Calculated properties

* α-quartz SiO<sub>2</sub> [P3<sub>2</sub>21], phosphorus–fluorine defect pair (P<sub>Si</sub>–F<sub>O</sub>), charge +1, spin 1/2, about C1 symmetry, nucleus: P with 3 O at 1.53 to 1.55 Å, part of the defect and with the most spin: r²SCAN on HSE06 geometries (remark: this charge is never the stable one; the isotropic part lacks core polarization) isotropic component of the phosphorus-31 hyperfine tensor 2936 MHz, ³¹P anisotropic hyperfine coupling constant b (A∥ = a + 2b) 180 MHz
* zincblende GaP [F-43m], phosphorus self-interstitial (P<sub>i</sub>), charge 0, spin 1/2, about Cs symmetry, nucleus: P with 4 Ga at 2.33 to 2.37 Å, 4.66 Å from the atom with the most spin, mean of 2 alike: PBEsol on HSE06 geometries (remark: the isotropic part lacks core polarization; in a test radical the isotropic part was over 25% off the all-electron value) isotropic component of the phosphorus-31 hyperfine tensor 78.8 MHz, ³¹P anisotropic hyperfine coupling constant b (A∥ = a + 2b) 10.8 MHz
* zinc-blende InP [F-43m], interstitial In, charge +2, spin 1/2, about Td symmetry, nucleus: P with 5 In at 2.62 to 2.69 Å, 2.62 Å from the atom with the most spin, mean of 4 alike: r²SCAN on HSE06 geometries (remark: the isotropic part lacks core polarization) isotropic component of the phosphorus-31 hyperfine tensor 163 MHz, ³¹P anisotropic hyperfine coupling constant b (A∥ = a + 2b) 8.92 MHz